Computed values

Compound	Symmetry	System	Theory	Remark	Result
CH3CHCH* → CH2CHCH* + H* on Al/Ni-terminated NiAl(110)	-	-	rev-vdW-DF2	-	transition-state C–H bond length for the bond being broken 1.62 Å; modulus of the imaginary harmonic frequency of the transition structure on a rigid slab 876 cm^-1; net Bader charge on the adsorbate in the activated complex -1.22 e; change in forward activation energy on including zero-point energy -0.14 eV
cubic scandia	#206	(H_i + Va_Sc) complex, charge -2, on the Sc site with 6 O at 2.08 to 2.16 Å, atom: O with 3 Sc at 1.97 to 2.06 Å, 2.4 Å from the defect	r²SCAN ΔSCF	such values missed their lab check	O 1s XPS chemical shift relative to the defect-free host -1.18 eV; initial-state contribution to the O 1s core-level shift relative to the perfect crystal -1.15 eV; final-state term of the O 1s CLS (referenced to the defect-free bulk) -0.03 eV
amorphous SiO2 of ordinary density, built by bond switching	-	reaction Si-O + HF → Si-F + H-O of one molecule with one Si-O bond, at one 1.62 Å bond picked for a low transition state, with the attacked Si bonded to 4 O, and the leaving O to 2 Si at an angle of 122° to the bond	transition-state theory on r²SCAN+rVV10	not checked against measurements; the glass is a bond-switching model; may be several orders of magnitude too high; the attacked bond doesn't fully break; no tunnelling or back reaction	base-10 logarithm of the unimolecular rate constant in s⁻¹ for reaction of the pre-reactive complex at 25 °C 3.0; decadic logarithm of the rate in s⁻¹, normalised per bond, with the dissolved molecules in equilibrium with 1 bar of gas at 25 °C 3.0
the reaction CuCl* → Cu* + Cl* on Al-terminated θ-CuAl2(001) precovered with 15.7 Al per nm²	-	1.46 nm² cell	optB88-vdW//rev-vdW-DF2	the same calculation in rev-vdW-DF2 missed its lab check on clean surfaces' barriers; the surface itself rearranges; an adsorbed state may be short-lived; it may split as it lands	E_a from the adsorbed reactant 0.07 eV
unsupported (10-10) slab of corundum-type α-Ga2O3 (space group R-3c) containing 7 cation layers	-	5.0 x 5.0 x 13.4 Å reference cell for hkl, uncovered surfaces	r²SCAN+rVV10	not checked against measurements	⟨d_M–O⟩ for surface μ_2-O 1.82 Å; mean Bader charge q_B of μ_2-O at the surface -1.22 e; ⟨d_M–O⟩ for surface μ_3-O 1.95 Å; mean Bader charge q_B of μ_3-O at the surface -1.24 e; ⟨d_M–O⟩ for surface μ_4-O 2.02 Å; mean Bader charge q_B of μ_4-O at the surface -1.31 e
Sb(SH)2⁺ + SH⁻ channel in the electron-impact ion-pair dissociation of gas-phase Sb(SH)3	-	-	B2GP-PLYP-D3(BJ)//ωB97X-D3(BJ)	not checked against measurements	thermochemical threshold at 0 K 7.58 eV
amorphous phase of InGaZnO4 (270 K/ps quench)	-	11 non-hydroxyl O atoms (those within 4 Å of the defect) at interstitial H (charge -1; as a hydroxyl; nearest metals Ga at 2.3 Å, Ga at 2.3 Å, Zn at 2.4 Å, Zn at 2.5 Å and In at 3.2 Å)	DFT (r2SCAN)	not checked against measurements; a learned potential made the glass; metals trap two of the electrons, and in HSE06 such forms are almost never as stable as charge +1; includes a lasting rearrangement of the glass; without the cell's charged background, about 0.2 eV higher per unit of positive charge	mean initial-state chemical shift in O 1s binding energy with respect to the same sites in the defect-free host 0.01 eV
h-BN-like AlN with 4.17% Lu substitution on the cation sublattice, layers constrained to be planar	-	zero stress, one Al46Lu2N48 special quasirandom structure (SQS)	r²SCAN+rVV10	-	crystal volume per cation-sublattice site 19.86 Å³; c/a ratio 1.259
gas-phase reaction Al(CH3)2Cl → Al(CH3)2 + Cl	-	-	RPBE//PBE0-D3(BJ)	not checked against measurements	ΔH_r(T = 298 K) 473.2 kJ mol⁻¹
cation-codoped polar orthorhombic ZrO2 containing Y (3.12% of cation sites) and V (3.12% of cation sites)	-	stress-free, one Zr30YVO64 SQS, monodomain, 1 = long axis, 3 = polarization direction with fluorite as the nonpolar reference	DFT (PBEsol)	not checked against measurements	piezoelectric strain constant d33 -2.4 pm/V; piezoelectric strain constant d31 -5.1 pm/V; piezoelectric strain constant d32 -3.3 pm/V; piezoelectric strain constant d15 -5.4 pm/V; piezoelectric strain constant d24 10.6 pm/V; piezoelectric strain coefficient d33,f of a laterally clamped film, along c -4.87 pm/V
an isolated pair of neutral Sb and Hf atoms	-	lowest electronic state found, relative to the separate atoms	scalar-relativistic PBE0	not checked against measurements	energy relative to the separated atoms at R = 0.4 Å 8095.8 eV; energy relative to the separated atoms at R = 0.45 Å 5568.5 eV; energy relative to the separated atoms at R = 0.5 Å 3947.4 eV; energy relative to the separated atoms at R = 0.6 Å 2140.6 eV; energy relative to the separated atoms at R = 0.7 Å 1224.1 eV; energy relative to the separated atoms at R = 0.8 Å 720.6 eV
gaseous Te(iPr)	-	name: isopropyltellurium	ωB97M-V//ωB97X-D3(BJ)	-	Te-centred 5p character of the orbital holding the additional electron in the structurally relaxed anion 96 %; r_rms of the extra electron's orbital in the relaxed anion 1.8 Å
In-Ga-Zn oxide (amorphous, 10:1:1 metal atomic ratio)	-	O atom (bonded to 2 In and 2 Zn at 1.90 to 2.32 Å), defect-free, melt-quenched sample 1	r²SCAN with semicore states	such values missed their lab check; a learned potential made the glass	¹⁷O C_Q 1.97 MHz
gaseous RuOF	-	10 Pa in 100 Pa of N2	unimolecular rate theory on PBE0-D3(BJ)	the same calculation in ωB97M-V missed its lab check on main-group rates; the fastest channel needs a change of spin, so may be far slower; a ground state's spin is unsure; spin-orbit coupling is treated only roughly	lg(k_upper / s⁻¹) at 100 °C, one-step unimolecular decomposition, sum over channels -50.1; lg(k_upper / s⁻¹) at 200 °C, one-step unimolecular decomposition, sum over channels -37.5; lg(k_upper / s⁻¹) at 300 °C, one-step unimolecular decomposition, sum over channels -29.4; lg(k_upper / s⁻¹) at 400 °C, one-step unimolecular decomposition, sum over channels -23.6
cubic In2O3	-	Er on In's site, on the 24d site with 6 O neighbours at a mean 2.19 Å, with the pure elements as reservoirs	r²SCAN with HSE06 band edges	the guest's 4f shell is frozen; not checked against measurements	defect formation energy with E_F halfway between the VBM and CBM -4.66 eV; most stable charge state with the Fermi level at midgap 0.00 e
Si-terminated bare CoSi2(111) surface (outermost trilayer Si-Co-Si)	-	N atom (bonded to 2 H, and to Si and Co of the surface) of intact adsorbed NH2, coverage = 0.91/nm2	r²SCAN ΔSCF on r²SCAN+rVV10 geometries	not checked against measurements	work-function-corrected N 1s binding energy shift vs. N with 3 bonded H neighbours in NH3 vapour (Φ of the adsorbate-free surface added) -1.52 eV; initial-state component of the N 1s XPS chemical shift with respect to N coordinated by 3 H in gaseous NH3, after addition of the adsorbate-free substrate's work function 2.67 eV; core-hole relaxation component of the nitrogen 1s binding energy shift relative to N bonded to 3 H in an isolated NH3 molecule, vacuum-aligned by adding the work function of the adsorbate-free slab -4.19 eV